ordered MgTe$_{0.75}$Se$_{0.25}$ in Pm-3m, no. 221 / r²SCAN (remark: doubtful: the cell and its end members may not have kept one structure) / ΔH$_{mix}$ relative to MgSe (Fm-3m) and MgTe (Fm-3m) 40.74 meV atom⁻¹
ordered MgTe$_{0.5}$Se$_{0.5}$ in P4/mmm, no. 123 / PBEsol0 (remark: doubtful: it includes the strain energy of another functional's geometry) / ΔH$_{mix}$ relative to MgSe (Fm-3m) and MgTe (Fm-3m) 57.96 meV atom⁻¹